Computed values

* PtPd2Cs2Se4 (No. 69), (010) in-plane biaxial strain of +1.5%: hybrid DFT (HSE06) computed minimum direct band gap 2.125 eV
* BeCaPH (No. 156): PET-OMAD-S (machine-learned potential) B0 70 GPa
* Hf2Rh2AsP (P-4m2): DFT (r2SCAN) orientationally averaged effective hole mass (harmonic average) 0.273 m_e
* NaH3N3C3O3Cl (R3m), -0.75% biaxial strain in the (0001) plane: hybrid DFT (HSE06) computed minimum direct band gap 6.467 eV
* BeLiP (No. 129), uniaxial strain ∥ [001]: +1.5%, transverse dimensions constant: DFT-LDA me* 0.33 m_e
* RbCdYBr5Cl (P1), +1% uniaxial strain along [001]: MACE-MPA-0 (machine-learned potential) volume per atom 40.2 Å^3/atom
* yttrium niobate (No. 141): SOGGA me* 0.99 m_e
* PdPtTa2 (No. 65), (001) in-plane biaxial strain of +0.5%: optB88-vdW near-Fermi-level density of states (DOS, window half-width ≈ 0.2 eV) 0.681 states/eV per atom, average Fermi velocity 5.205 10⁵ m/s, E(ε) − E(0) 1.000 meV/atom, mean biaxial stress (tension positive) 2.313 GPa
* 3R-copper aluminum oxide, (11-20) in-plane biaxial strain of -1%: mTASK computed minimum direct band gap 3.309 eV
* CsClF (I4/mmm): PET-MAD-S 1.6 (machine-learned potential) frequency of the lowest Γ-point optical mode (negative values denote imaginary frequencies) 35.40 cm^-1
* HfBr4 (P2/c): HSE06+D3 highest Γ-point phonon frequency of the simulation cell 254.2 cm^-1
* Cu2AgTa (No. 225): PET-MAD-S 1.6 (machine-learned potential) elastic constant C44 105.2 GPa, Hill-averaged Poisson ratio 0.322
* SrZnO2 (P3121): vdW-DF-cx ΔEf -2.42 eV per atom
* Ca4AsS2Cl (No. 139): DFT (PBEsol) elastic constant C13 19.00 GPa, elastic constant C33 99.20 GPa, elastic constant C44 27.09 GPa, Hill-averaged Poisson ratio 0.223, polycrystalline longitudinal sound velocity 5.751 km/s, polycrystalline shear wave velocity 3.434 km/s
* WC-type ZrSe (P-6m2): DFT-LDA volume per atom 19.1 Å^3/atom
* Ga2AlInAs3Sb (Cm): DFT (PBEsol) G_VRH 34.09 GPa, VRH-averaged elastic modulus E 86.25 GPa, highest Γ-point phonon frequency of the simulation cell 351.6 cm^-1, mixing energy relative to Ga2Al2As3Sb and Ga2In2As3Sb in the Fmm2 structure -0.808 meV/atom, Hill-averaged Poisson ratio 0.265, empirical Vickers hardness estimate 5.147 GPa